{"compound": "BaAs2O6", "space_group": "P63/mcm", "method": "DFT (r2SCAN)", "remark": "without LO-TO splitting", "highest phonon wavenumber at q = 0 (without LO–TO splitting) [cm^-1]": 771}
{"compound": "As1 Au1 Ge1", "space_group": "C2, no. 5", "system": "absolute temperature 600 K", "method": "DFT (r2SCAN)", "third-order anharmonic force in classically sampled thermal configurations as a percent of the harmonic force": 21, "percentage contribution of four-phonon processes to the scattering of heat-carrying phonons": 14, "percentage contribution of tunneling to thermal conductivity": 1}